Simulation summary

orthorhombic LiH₂OCl (Pmma), substitutional N on the O site (N_O), 1 in 8
functional: PBEsol
substitution energy: 4.6 eV

HfPd (Cmcm), Ag substituting for Pd, 1 in 12
functional: HSE06
substitution energy: 2.0 eV

tetragonal RuNbO₄ (P4̄2₁m), substitutional N on the O site (N_O) (next to 1 Nb and 2 Ru), 1 in 16
functional: SevenNet-l3i5 (machine-learned potential)
substitution energy: 2.8 eV

rhombohedral Y₂NO (R3̄m), substitutional As on the N site (As_N), 1 in 7
functional: r2SCAN
substitution energy: 3.1 eV

Mg3Pd4Sb (R-3m), Ga substituting for Sb, 1 in 4
functional: PET-MAD-S 1.6 (machine-learned potential)
substitution energy: -0.4 eV

rock-salt indium monophosphide (Fm3̄m), substitutional W on the In site (W_In), 1 in 16
functional: r2SCAN+rVV10
remark: doubtful: it includes the strain energy of another functional's geometry
substitution energy: 0.8 eV

chalcopyrite silver gallium ditelluride, substitutional Ni on the Ag site (Ni_Ag), 1 in 8
functional: MACE-MPA-0 (machine-learned potential)
substitution energy: 0.6 eV

C11b Cr₂Al (I4/mmm), substitutional Ti on the Cr site (Ti_Cr), 1 in 18
functional: r2SCAN+rVV10
substitution energy: -0.1 eV

Mg4Pt2Ag (R-3m), Cu substituting for Ag, 1 in 4
functional: r2SCAN+rVV10
substitution energy: 0.3 eV

tetragonal La₂TaIr₃Si₄ (P4̄m2), substitutional Nb on the Ta site (Nb_Ta), 1 in 4
functional: r2SCAN
substitution energy: -0.1 eV

tetragonal Sc₅RhAg₄ (P4/mmm), substitutional Hf on the Sc site (Hf_Sc) (next to 8 Ag), 1 in 20
functional: r2SCAN
substitution energy: 0.9 eV

MgHgZn2Se4 (I-42m), Bi substituting for Se, 1 in 16
functional: r2SCAN
remark: doubtful
substitution energy: 2.7 eV

CoPdNi6 (Cmmm), Cu substituting for Ni (site 3 of 3), 1 in 24
functional: SevenNet-0 (machine-learned potential)
substitution energy: -0.1 eV

monoclinic Ag₂SiS₃ (P2₁/c), substitutional Sb on the S site (Sb_S) (site 3 of 3), 1 in 12
functional: HSE06
substitution energy: 2.0 eV

Sc3In2GaN6 (Pm), Cd substituting for Sc (site 3 of 3), 1 in 12
functional: PBEsol
remark: doubtful: it relaxed to a cell whose proportions differ from the given one's by over 8%
substitution energy: 6.1 eV

rhombohedral Mo₂PtAl₉ (R3), substitutional Zn on the Al site (Zn_Al) (site 3 of 5), 1 in 36
functional: r2SCAN
substitution energy: 0.6 eV

cubic antiperovskite Sr₃SnO, substitutional Te on the Sn site (Te_Sn), 1 in 8
functional: TM
remark: doubtful: it includes the strain energy of another functional's geometry
substitution energy: -0.4 eV

tetragonal MgScZr₂C (P4/mmm), substitutional In on the Mg site (In_Mg), 1 in 8
functional: PET-OMat-S (machine-learned potential)
substitution energy: -1.5 eV

MoSi2-type Ti2Pd (I4/mmm), Be substituting for Pd, 1 in 9
functional: r2SCAN
substitution energy: 1.5 eV

cubic CdSe (cadmium(II) selenide) (Fm3̄m), substitutional Sr on the Cd site (Sr_Cd), 1 in 16
functional: BEEF-vdW
substitution energy: -3.1 eV

In2S3 (R-3c), Au substituting for In, 1 in 12
functional: SevenNet-0 (machine-learned potential)
substitution energy: 2.0 eV

orthorhombic Y₄S₃O₄ (Amm2), substitutional F on the O site (F_O) (site 2 of 3), 1 in 12
functional: SevenNet-0 (machine-learned potential)
substitution energy: -0.7 eV

rhombohedral Ga₇Te₁₀ (R32), substitutional Al on the Ga site (Al_Ga) (site 1 of 3), 1 in 14
functional: HSE06
substitution energy: -0.1 eV

hexagonal Ti₃GeN₂ (P6₃/mmc), substitutional C on the N site (C_N), 1 in 16
functional: PET-OMAD-S (machine-learned potential)
substitution energy: 1.8 eV